formula; symmetry; system; functional; remark; result
the reaction SiF3I* → SiF2I* + F* on Si/Ti-terminated C54-TiSi2(131) (axes a < b < c); -; -; RPBE//rev-vdW-DF2; DFT didn't follow the whole path; "activation energy (E_a) relative to the adsorbed reactant state 0.44 eV; E_a,app (from the gas-phase reactant) 0.42 eV"
Ga vacancy near the interface of Al2O3 on GaN(0001); -; 4.2 Å into the GaN from interface 2, the N face, (000-1), of GaN against Al2O3, at a site bonded to 4 N; r2SCAN; "one site in one model; the defect moves or rebonds away from this site; includes a wider rearrangement of the stack; not converged with the cell's size; an unsure charge correction; the same calculation in HSE06 missed its lab check"; effective correlation energy U (negative for negative-U behavior), charge state +3 1.00 eV
Cl-passivated Si(111) (one Cl per top-layer Si); -; recoil ejection of SiCl from the surface, kick along the outward normal to the group SiCl as a whole, which has 3 Si-Si bonds to the surface and whose Si lies 2.06 Å below the highest atom, 1.15 nm² cell at 0 K; r2SCAN; this method missed its lab check on differences between elements' cohesive energies; unrelaxed binding energy of SiCl (cost of removal as a neutral unit, all atoms fixed) 6.14 eV
gas-phase reaction Sn(OtBu)4 + HF → SnF(OtBu)3 + tBuOH; -; -; transition-state theory on PBE0-D3(BJ); "not checked against measurements; the saddle lies below the separated products; the reactants first form a complex; the barrier from the reactants' complex may be much higher"; "log10 of the rate per molecule in s⁻¹ at a co-reactant partial pressure of 100 Pa and 200 °C 5.1; log10 of the rate per molecule in s⁻¹ at a co-reactant partial pressure of 100 Pa and 300 °C 4.7; log10 of the rate per molecule in s⁻¹ at a co-reactant partial pressure of 100 Pa and 400 °C 4.4"
splitting of MoO2(CH3)Cl* into co-products MoO2Cl* and CH3* on the (321) face of molybdenum; -; -; RPBE//rev-vdW-DF2; the barrier may be too low, as DFT didn't follow the whole path; activation energy (E_a) relative to the adsorbed reactant state 0.26 eV
gallium nitride; P6_3mc; I1-type BSF on (0001), under 2% compressive biaxial strain in the plane, repeated every 50 Å; r2SCAN; not checked against measurements; "calculated bandgap narrowing 0.017 eV; ΔE_v relative to the perfect crystal 0.007 eV; CBM shift relative to the perfect crystal -0.010 eV"
dissociative (e,2e) reaction of gas-phase SiH3(OCH2CF3) leading to neutral SiH3 and structurally rearranged OCH2CF3⁺; -; -; r²SCAN-D4//ωB97X-D3(BJ); not checked against measurements; minimum energy thermochemically required for the reaction at 0 K 12.35 eV
a-Al2O3 slab with 7.2 surface OH per nm²; -; "reaction Ti(NMe2)4 → TiC8H24N4(H)* (in which the surface's O-H bond parts, with what it took from the surface in brackets; Ti(NMe2)4 = tetrakis(dimethylamido)titanium), 1.11 nm² cell"; optB88-vdW//r²SCAN+rVV10; "not checked against measurements; one patch of a glass that a learned potential made; the slab has a lower form"; E(adsorbed products) − E(separated reactants) -2.28 eV
GeH2(OH)⁻ formation by electron attachment to gas-phase GeH3(OH) with loss of a neutral hydrogen atom; -; -; r²SCAN-D4//ωB97X-D3(BJ); not checked against measurements; minimum energy thermochemically required for the reaction at 0 K 1.77 eV
FeSi-type ruthenium monosilicide; -; antimony substituting for silicon (Sb_Si); DD-RSH-CAM; "an unsure finite-size correction; a level near a band edge may be too shallow; spin-orbit coupling matters here, and is left out; a less sure level; this method missed its lab check"; "charge-state transition level (+/0) referenced to the VBM 0.24 eV; donor ionization energy (+/0) 0.22 eV"
dissociation of adsorbed HCOOH into adsorbed HCOO and H on Ru(0001) at an EtCp precoverage of 1.3 nm⁻²; -; 1.59 nm² cell; harmonic transition-state theory on rev-vdW-DF2; "this method missed its lab check on clean surfaces' barriers; any barrier to entering the layer is left out"; log10(s_r) at 300 °C, with s_r the reactive sticking coefficient without blocking by the layer 0.0
a-SiO2 slab with 4.1 surface OH per nm²; -; reaction OH* + PhCOOH → C7H5O2* + H2O (PhCOOH = benzoic acid), 1.45 nm² cell, gas at 10 Pa; transition-state theory on r²SCAN+rVV10; "this method missed its lab check on sticking probabilities; an unconfirmed saddle; one patch of a glass that a learned potential made; the slab has a lower form; with estimated vibrations"; "Arrhenius activation energy of the reaction from the adsorbed state at 250 °C 1.20 eV; log10 A (s⁻¹), reaction from the adsorbed state, 250 °C 14.5; lg(k/s⁻¹) for the reaction starting from the adsorbed state, 250 °C 2.9; log10 of the back-reaction rate constant in s⁻¹ at 250 °C 6.7; log10 γ (γ = reaction probability per collision) at 250 °C -3.2"
the gas-phase dissociative ionization e⁻ + Ti(SiH3)4 → Ti(SiH3)3 + SiH3⁺ + 2 e⁻; -; -; r²SCAN-D4//ωB97X-D3(BJ); not checked against measurements; minimum energy thermochemically required for the reaction at 0 K 10.11 eV
bare monoclinic ZrO2(-111); -; Cl atom (bonded to 2 Zr of the surface) of the adsorbed product of the step HfCl4 → HfCl3* + Cl*, coverage 0.75 per nm²; r²SCAN ΔSCF on r²SCAN+rVV10 geometries; "its lab check passed, but had no case like this; the product may have lower forms"; Cl 2p3/2 XPS peak position on a binding-energy scale zeroed at the adsorbate-free surface's vacuum level and calibrated with one measured line 203.16 eV
bare AlN(10-10); -; "band of the Si-N stretch of N bonded to three Al and Si (mixed with the skeletal bend at Al bonded to four N; one mode per cell) at the reacting site after the step SiMe3(NMe2) → SiMe3* + NMe2*, 0.9 nm² cell"; rev-vdW-DF2; the product may have lower forms; average length of the stretching bonds 1.790 angstrom
gas-phase ion-pair formation e⁻ + AlMe3(NMe3) → AlMe2(NMe3)⁺ + CH3⁻ + e⁻; -; -; PBE0-D3(BJ)//ωB97X-D3(BJ); not checked against measurements; minimum energy thermochemically required for the reaction at 0 K 8.30 eV
gallium arsenide; -; erbium substituting for gallium (Er_Ga), neutral, 1e20 defects/cm³; HSE06 (partly with r²SCAN force constants) + T-matrix and Boltzmann transport; "the same calculation in r2SCAN missed its lab check; from a small supercell, whose images affect the defect strongly"; "κ_ph at 300 K for a 20 nm phonon-boundary scattering length 5.53 W/(m K); κ_ph at 300 K for a 100 nm phonon-boundary scattering length 10.1 W/(m K); κ_ph at 300 K for a 1000 nm phonon-boundary scattering length 15.3 W/(m K)"
gaseous TiOI2; -; name: diiodooxotitanium; binary-encounter-Bethe (BEB) theory on Hartree-Fock orbitals with an ωB97M-V threshold; "not checked against measurements; Hartree-Fock's electronic state may differ from DFT's"; "total electron-impact ionization cross section at the peak 14.1 Å²; position of the maximum in the electron ionisation cross-section 62 eV"
amorphous form of HfF4; -; reaction Hf(C2H5)* + 3 F* → Hf vacancy + HfF3(C2H5)(g) at a top Hf atom (originally bonded to 6 F), 1.39 nm² cell; rev-vdW-DF2//r²SCAN+rVV10; "not checked against measurements; one site of one small amorphous model"; energy change on desorption of the etch product 2.24 eV
LuNiBC; P4/nmm; r2SCAN structure; r²SCAN + Boltzmann transport with a constant mean free path; "this method missed its lab check; a component's sign depends on the scattering that is assumed"; "ordinary low-field Hall coefficient R_H for B ∥ a at 295 K (negative for electrons) -7.13 ×10⁻¹⁰ m³/C; 295 K low-field ordinary Hall coefficient (B along c, electrons negative, holes positive) 2.32 ×10⁻¹⁰ m³/C; direction-averaged ordinary low-field Hall coefficient R_H at 295 K (negative for electrons) -3.98 ×10⁻¹⁰ m³/C"
amorphous Si3N4 with 4.3 NH2 and 4.3 NH per nm²; -; "reaction Ru(PhEt)(Et-chd) → Ru(PhEt)* + Et-chd (Ru(PhEt)(Et-chd) = (1-ethyl-1,4-cyclohexadiene)(ethylbenzene)ruthenium) at a full inhibitor layer of butanal (bound by butanal → C4H8O*; 0.9 per nm²), 1.16 nm² cell, gas at 10 Pa"; transition-state theory on r²SCAN+rVV10; "not checked against measurements; from a constrained structure, not a true saddle; its edge-sharing tetrahedra may be unusually reactive; one patch of a glass that a learned potential made; the slab has a lower form; with estimated vibrations"; "log10 of the net rate per site in s⁻¹ at 150 °C, ignoring competing reactions -17.8; log10 of the net rate per site in s⁻¹ at 250 °C, ignoring competing reactions -13.4; log10 of the net rate per site in s⁻¹ at 350 °C, ignoring competing reactions -10.4"
gaseous H2NCH2CH2NH2; -; name: ethylenediamine; CCSD(T)//ωB97X-D3(BJ); -; "IE_v 9.29 eV; adiabatic ionization potential 8.22 eV"
the gas-phase ligand exchange Pt(CH2CHCH2)2 + Al(CH3)3 → Pt(CH2CHCH2)(CH3) + Al(CH2CHCH2)(CH3)2; -; -; PBE0-D3(BJ)//ωB97X-D3(BJ); not checked against measurements; Δ_rH(298 K) 114.5 kJ mol⁻¹
isolated slab with 5 metal-atom layers built from bulk ferroelectric Pca21 HfO2 in the (111) orientation; -; polar axis c, with 1 H2O taken up on each face per 45 Å² cell; r²SCAN on r²SCAN+rVV10 geometries; "not checked against measurements; sensitive to the arrangement of H"; vacuum level step across the film (positive-polarization side minus negative-polarization side) -2.06 eV